DFT results

Q: What does DD-RSH-CAM give for a N dopant on an O site (N_O) (next to 1 W) in Ba2WMoO8 (I-4) (1 out of 16) (remark: doubtful)?
A: The calculated maximum bandgap in the neighbourhood of the Fermi energy is 4.119 eV.

Task: estimate the HSE06 result for a neutral N antisite on the As site (N_As) in Al4NP2As (Cm) (periodic cell with 32 atoms).
Answer: calculated maximum bandgap in the neighbourhood of the Fermi energy 0.977 eV and calculated gap between the highest occupied and lowest unoccupied levels 0.977 eV